Computed values

The band of the antisymmetric N-H stretch of NH2 bonded to Hf (one mode per cell) at the reacting site after the step O-HfBr3* + NH3 → O-HfBr2(NH2)* + HBr (earlier: HfBr4 binds at O-H and loses Br as HBr) on α-cristobalite SiO$_2$(101) surface with 4.9 single silanol groups per nm² (slab model with a cell area of 1.6 nm²) was studied in HSE06-D3(BJ) (remark: such values missed their lab check in r2SCAN+rVV10; the product may have lower forms), where its band position (harmonic approximation) equals 3616 cm-1.